First-principles data

Compound & Case & Method & Remark & Result \\
\hline
C on O's site with added H near the interface of amorphous Al2O3 on amorphous In3GaZn2O8 & 0.3 Å into the amorphous Al2O3 from interface 1 & HSE06 & one site in one model; a metastable level; the glass itself may hold the carrier; includes a wider rearrangement of the stack; its depth differs with its charge; this method missed its lab check & thermodynamic transition level ε(+4/+3) relative to the valence band maximum of amorphous In$_3$GaZn$_2$O$_8$ 1.62 eV \\
missing O atom with S added, near the boundary of amorphous HfO$_2$ on amorphous In$_3$GaZn$_2$O$_8$ & d$_{int}$ = 0.5 Å (in a-In$_3$GaZn$_2$O$_8$, from interface #1) & HISS & one site in one model; a metastable level in HSE06; the glass itself may hold the carrier; includes a wider rearrangement of the stack; the same calculation in HSE06 missed its lab check & thermodynamic transition level ε(+6/+4) relative to the valence band maximum of amorphous In$_3$GaZn$_2$O$_8$ 2.38 eV \\